* ordered W0.75Mo0.25O3 (P4), -3% (100) biaxial strain: PET-OMat-S (machine-learned potential) (remark: without LO-TO splitting) highest optical phonon frequency at Γ 1050 cm-1
* LaCa3Ge8 (P-4m2), -0.5% (100) biaxial strain: DFT (PBE) density of electronic states g(E) within roughly 0.4 eV on either side of the Fermi level 0.332 states/eV per atom, total energy per atom referenced to zero strain 0.447 meV/atom, average in-plane stress (tensile positive) -0.510 GPa
* Ca4RbAsO3 (P-6m2): DFT (PBE) heat of formation -1.90 eV/atom
* Co2SiO4 (cobalt orthosilicate) (Fd-3m), +3% (001) biaxial strain: DFT-LDA total magnetic moment per atom 0.86 μ_B/atom
* SnHfO4 (R-3m): DFT (PBEsol) directional harmonic mean hole mass ⟨1/m_h*⟩⁻¹ 1.107 m_e
* Sn2LaNaO6 (Pmm2): LAK (remark: doubtful) directional harmonic mean hole mass ⟨1/m_h*⟩⁻¹ 2.422 m_e
* ordered Mg0.5Zn0.5O (P3m1), +2% (0001) biaxial strain: HSE06@PBE theoretical band-gap energy 3.23 eV; vs experiment: Mg0.5Zn0.5O (alloy): band gap = 4.5 eV (film)
* FeMnAs (P4/nmm), under uniaxial strain of +1.5% in the [110] direction: PET-OMat-S (machine-learned potential) total energy per atom referenced to zero strain 1.509 meV/atom, uniaxial normal stress (compression negative) 2.293 GPa